When Pd3Pt2 (I4/mmm, #139) is calculated with rev-vdW-DF2, the density of states within about 0.4 eV of the Fermi level is 1.665 states/eV per atom.
When LiCd2GaSe2S2 (Fmm2) is calculated with MACE-MPA-0 (machine-learned potential), the volume is 25.2 Å³ per atom.
We ran r²SCAN on a (11-20) film of FrCrSe2 (about 8 Å thick (on the ordered crystal's own axes), with Cs for the outermost Fr) and found that its ionization potential is 3.24 eV.
We ran DD-r2SCANH on Li(Sn) in rutile SnO2 (P4_2/mnm, #136) (1 in 8) and found that its calculated gap between filled and empty levels is 0.970 eV.